DFT results

compound & space group & system & theory & result & expt. \\
\hline
Ag$_2$Al$_2$S$_3$Te & C2 & - & GW (G0W0 from HSE06) & calculated minimum direct band gap 3.042 eV & - \\
Ag$_2$MgSiO$_4$ & I$\bar{4}$ & - & hybrid DFT (HSE06) & calculated minimum direct band gap 2.821 eV & - \\
cuprite red copper oxide & - & +2.25% shear, axes [110] and [001] & DD-r²SCANH & calculated minimum direct band gap 1.774 eV & unstrained Cu2O (cubic, Pn-3m): band gap 2.17 eV (298 K) \\
Be$_2$SnSiP$_4$ & I$\bar{4}$ & - & DFT-PBEsol & calculated minimum direct band gap 1.147 eV & - \\
C$_6$H$_9$N$_5$Pd & P$\bar{1}$ & 2 GPa & HSE06+D3(BJ) & calculated minimum direct band gap 4.550 eV & - \\
silver hydrogen difluoride & P6$_3$/mmc & biaxially strained by +0.8% in the (0001) plane & HISS & calculated minimum direct band gap 4.662 eV; total energy per atom referenced to zero strain 0.192 meV/atom; avg. in-plane stress (+ = tension) 0.265 GPa & - \\
CsNa2P & Pmmn & - & hybrid DFT (HSE06) & calculated minimum direct band gap 1.029 eV & - \\
Cd$_3$S$_2$Se & R3m & - & hybrid DFT (HSE06) & calculated minimum direct band gap 1.711 eV & - \\